## trigonal ZrNa₂Se₂ [P3̄m1, no. 164], (0001) surface plane
r2SCAN+rVV10 results
work function φ: 3.26 eV

## LuPd3 [Pm-3m], (221) surface
r2SCAN+rVV10 results
work function φ: 4.15 eV

## cherepanovite (RhAs), (011) surface plane
r2SCAN+rVV10 results
work function φ: 4.94 eV

## B2 CuPd [Pm3̄m, no. 221], (211) surface plane
r2SCAN meta-GGA results
work function φ: 4.77 eV

## tetragonal GaPtBaO [P4/nmm, no. 129], (001) surface plane
r2SCAN meta-GGA results
work function φ: 1.27 eV

## PdPt2Cu [Cmmm], (201) surface
r2SCAN meta-GGA results
work function φ: 5.36 eV

## rhombohedral Th₂NaS₃ [R3̄m, no. 166], (0001) surface plane
r2SCAN meta-GGA results
work function φ: 1.29 eV

## orthorhombic IrW₃B₃ [Cmcm, no. 63], (130) surface plane
r2SCAN meta-GGA results
work function φ: 4.88 eV

## rhombohedral BiSn₂Ba [R3̄m, no. 166], (011̄2) surface plane
r2SCAN+rVV10 results
work function φ: 2.88 eV

## trigonal Th₂CsTeSe₂ [P3̄m1, no. 164], (0001) surface plane
r2SCAN meta-GGA results
work function φ: 1.76 eV

## orthorhombic IrOsTa [Pnma, no. 62], (103) surface plane
r2SCAN meta-GGA results
work function φ: 4.74 eV

## Ir2Si [Pnma], (013) surface
r2SCAN meta-GGA results
work function φ: 5.21 eV